* Ta3YN6 [P2_1/m, #11]: r2SCAN mean electron mass 0.65 electron masses
* AlBiO4 [Cmmm, #65]: r2SCAN mean electron mass 0.18 electron masses
* CuAgTl2I4 [I-42m, #121]: r2SCAN+rVV10 mean electron mass 0.47 electron masses
* NpAgBr6 [C2/m, #12]: r2SCAN+rVV10 mean electron mass 5.60 electron masses
* SnLi2Br4 [C2/m, #12]: r2SCAN+rVV10 mean electron mass 0.43 electron masses
* C11H9Cl2NO2 [P-1]: r2SCAN+rVV10 mean electron mass 4.10 electron masses
* CsGeH [P2_1/m, #11]: r2SCAN+rVV10 mean electron mass 0.24 electron masses
* Tutton salt Rb2Mn(SeO4)2·6H2O: r2SCAN+U mean electron mass 0.61 electron masses
* InAuS2 [I-42m, #121]: r2SCAN+rVV10 mean electron mass 0.75 electron masses
* InCuI2Br2 [P1, #1]: r2SCAN+rVV10 mean electron mass 0.43 electron masses
* Cs4ICl3 [Cmmm]: r2SCAN+rVV10 mean electron mass 0.41 electron masses
* LiRb2AsS4 [Fddd, #70]: r2SCAN+rVV10 mean electron mass 3.00 electron masses
* C17H18N2O2 [P-1, #2]: r2SCAN+rVV10 mean electron mass 1.90 electron masses
* Rb2BrF7 [C2/c, #15]: r2SCAN mean electron mass 8.70 electron masses
* Sr2B5O9(OH)·H2O [P1, #1]: r2SCAN mean electron mass 0.61 electron masses
* AgV2P3O11 [C2/c, #15]: r2SCAN+U mean electron mass 6.20 electron masses